Calculated properties

| crystal | case | method | remark | change in the same atom's Al 2p binding energy on introducing the defect [eV] |
|---|---|---|---|---|
| amorphous Al2O3 on monolayer WSe2 | Al atom (bonded to 6 O at 1.81 to 2.08 Å; 2.0 Å from the defect's centre; 3.4 Å into the amorphous Al2O3 from the interface) at an O dangling bond (backed by one Al) (charge -1; 1.7 Å into the amorphous Al2O3 from the interface) in a stack | HSE06 ΔSCF on HSE06+D3(BJ) geometries | atoms' shifts narrowly missed their lab check; one small model of the interface; includes a wider rearrangement of the stack; a bond of the stack has broken; the defect has rebonded away from its first site; the frozen core made Al's shifts 12% off in test molecules | -0.20 |
| Al2O3 film on the As-terminated In0.5Ga0.5As(001) substrate | Al atom (bonded to 3 O at 1.82 to 1.90 Å and 2 Al at 2.66 to 2.83 Å; 1.2 Å from the defect's centre; 3.7 Å into the amorphous Al2O3 from the interface) at an O vacancy (charge 0; 2.8 Å into the amorphous Al2O3 from the interface) in a stack | HSE06 ΔSCF | atoms' shifts narrowly missed their lab check; one small model of the interface; the alloy is an ordered stand-in; the frozen core made Al's shifts 12% off in test molecules; not converged with the cell's size | -1.16 |